crystal, symmetry, system, theory, remark, result
tribarium tungstate, P2_1/c, "point defect N_{O} (site 1 of 3), doped with 4.17% nitrogen", DFT (PBEsol), -, net spin magnetization integrated over the cell 1 Bohr magnetons; max. atomic spin moment ms 0.592 Bohr magnetons
Zn2AgCuRb2S4, C2/m, -, HSE06 hybrid DFT, -, mean Ag–neighbor distance (2 nearest neighbors) 2.382 angstrom; mean Cu–neighbor distance (2 nearest neighbors) 2.158 angstrom
CoSI, C2/m, -, rev-vdW-DF2, -, cell volume per atom 21 Å³ per atom
V2Nb2TiB6, Cmmm, "point defect Ta_{Nb}, 1/8 substitution", HSE06 hybrid DFT, -, density of states within about 0.4 eV of the Fermi energy 0.187 states/eV per atom
PtV4 (10-11) surface, R-3m, 3.5 Å thick layer, TASK, -, electron work function 3.4 eV
VZr2Hf2S10, C2/m, -, r2SCAN+rVV10, -, max. atomic spin moment ms 1.082 Bohr magnetons
GeSi12C3, P1, "point defect V_{Si}× (site 4 of 12), pure-element reservoirs, 32-atom supercell", r2SCAN meta-GGA, -, defect formation enthalpy ΔHf 1.0 eV
Tl2FrCl3, I4/mmm, "point defect Tl_{Fr}×, pure-element reservoirs, 30-atom supercell", SOGGA, -, defect formation enthalpy ΔHf 1.7 eV
GaAl5Sb6, R3, "neutral Al vacancy (site 1 of 3), 48-atom cell, from the pure elements", PET-OMAD-S (machine-learned potential), -, defect formation enthalpy ΔHf 2.3 eV
ordered VSe0.75S1.25, Cm, -, rVV10, -, magnetic moment per atom 0.2 μB per atom
BaSb, P-62m, "neutral Ba vacancy (site 2 of 2), 36-atom cell", r2SCAN+D3(BJ)-ATM, "doubtful: the moment doesn't fit the electron count, so bands are partly filled on this k-mesh", net spin magnetization integrated over the cell 0.567 Bohr magnetons; max. atomic spin moment ms 0.171 Bohr magnetons
Ba2PtZn3Ga4, P-4m2, "neutral Ba interstitial, 30-atom cell", r2SCAN+SOC, -, density of states within about 0.4 eV of the Fermi energy 0.466 states/eV per atom